Computed values

r2SCAN+DMFT at 600 K with no U on the anions and a fixed double counting, paramagnetic, with an assumed rate for phonons predicts that CoFeP (Pnma, #62) (double counting: fixed, bands: r2scan, kelvin: 600) has an electrical resistivity ρ of the paramagnetic phase at 600 K from DMFT of 192 μΩ-cm.
r2SCAN+DMFT at 600 K with a fixed double counting, paramagnetic, with an assumed rate for phonons gives Fe5Ga3 (Cmmm) an electrical resistivity ρ of the paramagnetic phase at 600 K from DMFT of 139 μΩ-cm and a paramagnetic DMFT Seebeck coefficient at 600 K of 1 μV K⁻¹.
r2SCAN+DMFT at 600 K with a fixed double counting, paramagnetic, with an assumed rate for phonons gives Fe5Si (P-3m1, #164) an electrical resistivity ρ of the paramagnetic phase at 600 K from DMFT of 138 μΩ-cm and a paramagnetic DMFT Seebeck coefficient at 600 K of 0.0 μV K⁻¹.
r2SCAN+DMFT at 600 K with a fixed double counting, paramagnetic, with an assumed rate for phonons predicts that TiMnGa2 (P4/mmm) (double counting: fixed, bands: r2scan, kelvin: 600) has an electrical resistivity ρ of the paramagnetic phase at 600 K from DMFT of 122 μΩ-cm and a paramagnetic DMFT Seebeck coefficient at 600 K of -2 μV K⁻¹.
r2SCAN+DMFT at 600 K with J = 0.35 eV and a fixed double counting, paramagnetic, with an assumed rate for phonons gives D03 AlFe3 (j: 0.35, double counting: fixed, bands: r2scan, kelvin: 600) an electrical resistivity ρ of the paramagnetic phase at 600 K from DMFT of 163 μΩ-cm.
r2SCAN+DMFT at 600 K with J = 0.95 eV and a fixed double counting, paramagnetic, with an assumed rate for phonons gives Fe5Pt4 (I4/mmm) (j: 0.95, double counting: fixed, bands: r2scan, kelvin: 600) an electrical resistivity ρ of the paramagnetic phase at 600 K from DMFT of 89 μΩ-cm and a paramagnetic DMFT Seebeck coefficient at 600 K of -5 μV K⁻¹.
r2SCAN+DMFT at 600 K with J = 0.2 eV and a fixed double counting, paramagnetic, with an assumed rate for phonons gives Ga5Co4Mn (P4/mmm, #123) (j: 0.2, double counting: fixed, bands: r2scan, kelvin: 600) (remark: with mostly assumed scattering) an electrical resistivity ρ of the paramagnetic phase at 600 K from DMFT of 66 μΩ-cm.
r2SCAN+DMFT at 600 K with J = 1.3 eV and a fixed double counting, paramagnetic, with an assumed rate for phonons gives Co6Si2B (P-62m, #189) (j: 1.3, double counting: fixed, bands: r2scan, kelvin: 600) an electrical resistivity ρ of the paramagnetic phase at 600 K from DMFT of 81 μΩ-cm.
r2SCAN+DMFT at 600 K with J = 0.3 eV and a fixed double counting, paramagnetic, with an assumed rate for phonons predicts that Co4Fe3Ge2 (P-3m1, #164) (j: 0.3, double counting: fixed, bands: r2scan, kelvin: 600) has an electrical resistivity ρ of the paramagnetic phase at 600 K from DMFT of 88 μΩ-cm.
r2SCAN+DMFT at 600 K with J = 0.3 eV and a fixed double counting, paramagnetic, with an assumed rate for phonons gives Co4Mn3Si (I4/mmm, #139) (j: 0.3, double counting: fixed, bands: r2scan, kelvin: 600) an electrical resistivity ρ of the paramagnetic phase at 600 K from DMFT of 57 μΩ-cm.
r2SCAN+DMFT at 600 K with J = 0.1 eV, paramagnetic, with an assumed rate for phonons predicts that Ba3InRu2O9 (P63/mmc) (j: 0.1, double counting: following, bands: r2scan, kelvin: 600) has an electrical resistivity ρ of the paramagnetic phase at 600 K from DMFT of 894 μΩ-cm.
r2SCAN+DMFT at 600 K with a fixed double counting, paramagnetic, with an assumed rate for phonons predicts that Fe7Si (Fm-3m, #225) has an electrical resistivity ρ of the paramagnetic phase at 600 K from DMFT of 52 μΩ-cm.